Calculated properties

[LDA] Al2NP in P-4m2: density of states within about 0.2 eV of the Fermi energy = 0.102 states/eV per atom, modulus of rigidity (Hill average) = 60.95 GPa, Young's modulus (Voigt–Reuss–Hill average) = 158.1 GPa, elastic stiffness constant C11 = 203.5 GPa, elastic stiffness constant C12 = 83.09 GPa, elastic stiffness constant C13 = 106.8 GPa
[PBEsol] Ti2WTaSi4 in Pmm2, under biaxial strain of +1% in the (100) plane: density of states within about 0.2 eV of the Fermi energy = 0.484 states/eV per atom, E_strain = 2.397 meV/atom, mean biaxial stress (tension positive) = 2.439 GPa
[PBEsol] Li2NiAlO4 in C2/m, -1.5% biaxial strain in the (001) plane: distance from aluminum to the furthest atom in its first coordination sphere = 1.908 Å, lattice strain Δd/d0 of the (001) planes = 0.986 %
[GLLB-SC] Li8SiGeO8 in Amm2, -1.6% [010] uniaxial strain (remark: doubtful): orientationally averaged effective hole mass (harmonic average) = 2.509 m0